PET-OMat-S (machine-learned potential) gives neutral Sb on the Al site (site 2 of 2) in Ga4Al2AsSb5 (P1) (36 atoms per supercell, pure elements as reference) a formation enthalpy of 1.60 eV.

PBEsol predicts that a neutral missing Se atom (4-fold site) in Ag4Sn3Se8 (R-3m) (30 atoms per supercell, pure elements as reference) has a formation enthalpy of 2.13 eV.

HSE06 gives neutral In on the Ni site (site 1 of 2) in Ni6InSn (P-6m2) (24 atoms per supercell, pure elements as reference) (remark: doubtful: it includes the strain energy of another functional's geometry) a formation enthalpy of 0.43 eV.

LDA gives neutral C on the Al site in LaMn2Al2C (P4/mmm) (24 atoms per supercell, pure elements as reference) (remark: doubtful: it includes the strain energy of another functional's geometry) a formation enthalpy of 1.70 eV.

MACE-MPA-0 (machine-learned potential) gives a neutral missing Li atom in LiLaGe2 (Pnma) (32 atoms per supercell, pure elements as reference) a formation enthalpy of 1.13 eV.

LDA gives a neutral missing Zr atom (next to 4 Cu and 3 P) in Zr2CuP (Amm2) (28 atoms per supercell, pure elements as reference) (remark: doubtful: it includes the strain energy of another functional's geometry) a formation enthalpy of 4.07 eV.

r2SCAN predicts that neutral O at an interstitial site in Rb2HgC4N4 (I41/amd) (44 atoms per supercell, pure elements as reference) has a formation enthalpy of 2.64 eV.

HSE06 gives neutral Al on the Y site (site 2 of 2) in ordered YSc1.5Al0.5N3 (Pm) (24 atoms per supercell, pure elements as reference) (remark: doubtful: it includes the strain energy of another functional's geometry) a formation enthalpy of 1.73 eV.

LDA gives a neutral missing Ru atom (site 4 of 4) in Ru6CoCuAl8 (P4/mmm) (32 atoms per supercell, pure elements as reference) (remark: doubtful: it includes the strain energy of another functional's geometry) a formation enthalpy of 1.17 eV.

r2SCAN gives a neutral Al interstitial in CaAlAsO (P63mc) (32 atoms per supercell, pure elements as reference) a formation enthalpy of 5.03 eV.

r2SCAN predicts that neutral Co on the Mo site in MoCo3 (I4/mmm) (Mo-rich limit, 32-atom supercell) has a formation enthalpy of -0.17 eV.

r2SCAN predicts that neutral Au on the Mg site in Mg2Au3Ag4 (C2/m) (36 atoms per supercell, pure elements as reference) has a formation enthalpy of 0.90 eV.

SCAN predicts that a neutral Li interstitial in Pb4Cd3SnSe8 (Pm) (32-atom cell, from the pure elements) (remark: doubtful: it includes the strain energy of another functional's geometry) has a formation enthalpy of -0.51 eV.

optB88-vdW gives neutral Li at an interstitial site in TlMnSbI6 (P312) (27 atoms per supercell, pure elements as reference) (remark: doubtful: it includes the strain energy of another functional's geometry) a formation enthalpy of -1.10 eV.

PET-OMat-S (machine-learned potential) gives a neutral missing W atom in Ta2NbWS8 (P3m1) (48 atoms per supercell, pure elements as reference) (remark: doubtful: it includes the strain energy of another functional's geometry) a formation enthalpy of 6.08 eV.

r2SCAN+D3(BJ) predicts that neutral Cu on the Mg site in KMgCuS2 (P2/c) (40 atoms per supercell, pure elements as reference) (remark: doubtful: it includes the strain energy of another functional's geometry) has a formation enthalpy of 3.10 eV.

SevenNet-0 (machine-learned potential) gives neutral F at an interstitial site in In3PAs2 (P63mc) (36 atoms per supercell, pure elements as reference) a formation enthalpy of -2.57 eV.

HSE06 gives neutral Zn on the Te site (site 8 of 10) in ordered Mg0.1Cd0.1Zn0.8Te (P1) (40 atoms per supercell, pure elements as reference) (remark: doubtful: it includes the strain energy of another functional's geometry) a formation enthalpy of 3.95 eV.

SevenNet-l3i5 (machine-learned potential) predicts that neutral Pt on the Nb site (next to 10 Nb and 4 Pt) in Nb4Pt (Fmmm) (Nb-rich limit, 35-atom supercell) has a formation enthalpy of 0.11 eV.

r2SCAN gives a neutral missing Al atom (next to 4 Sb) in ordered AlP0.2As0.2Sb0.6 (R3m) (40 atoms per supercell, pure elements as reference) (remark: doubtful) a formation enthalpy of 2.60 eV.

HSE06 gives a neutral missing Si atom in Ta2RuCoSi2 (R-3m) (24 atoms per supercell, pure elements as reference) (remark: doubtful: it includes the strain energy of another functional's geometry) a formation enthalpy of 2.04 eV.

r2SCAN gives a neutral Sn interstitial in PdSnTe4 (P2/m) (24 atoms per supercell, pure elements as reference) a formation enthalpy of 1.08 eV.

r2SCAN gives neutral Sr on the K site (site 1 of 2) in K2SrSnCl6 (R3) (30 atoms per supercell, pure elements as reference) a formation enthalpy of -0.54 eV.

vdW-DF-cx gives neutral Si on the vanadium site in MgVSiO5 (Cc) (32 atoms per supercell, pure elements as reference) (remark: doubtful: it includes the strain energy of another functional's geometry) a formation enthalpy of -0.35 eV.

SevenNet-l3i5 (machine-learned potential) predicts that neutral Pd on the Pt site (site 1 of 2) in Ti5Pt4Pd (P4/mmm) (40 atoms per supercell, pure elements as reference) has a formation enthalpy of 0.66 eV.

LDA gives a neutral missing N atom (next to 1 Al and 3 Ga) in GaAl3N3As (P3m1) (32 atoms per supercell, pure elements as reference) (remark: doubtful: it includes the strain energy of another functional's geometry) a formation enthalpy of 3.70 eV.

r2SCAN predicts that a neutral Nb vacancy in Ta2Nb (I4/mmm) (27-atom cell, Nb-rich) has a formation enthalpy of 3.27 eV.

r2SCAN+D3(BJ) predicts that a neutral Se vacancy (site 1 of 4) in TiMo3S4Se4 (P3m1) (36-atom cell, from the pure elements) has a formation enthalpy of 3.14 eV.

HSE06 predicts that neutral Pt on the Te site in Ti6PtTe2 (P-62m) (27 atoms per supercell, pure elements as reference) (remark: doubtful: it includes the strain energy of another functional's geometry) has a formation enthalpy of 0.16 eV.

HSE06 predicts that a neutral missing O atom (site 3 of 3) in Ba2LaRuO6 (P-1) (30 atoms per supercell, pure elements as reference) (remark: not the ground state; doubtful: it includes the strain energy of another functional's geometry) has a formation enthalpy of 4.10 eV.

HSE06 predicts that a neutral missing Ag atom in Ca2NiAgC (P4/mmm) (30 atoms per supercell, pure elements as reference) (remark: doubtful: it includes the strain energy of another functional's geometry) has a formation enthalpy of 0.31 eV.

PBEsol predicts that a neutral Sr interstitial in Sr4MoVO8 (Cmmm) (28 atoms per supercell, pure elements as reference) (remark: doubtful) has a formation enthalpy of 3.97 eV.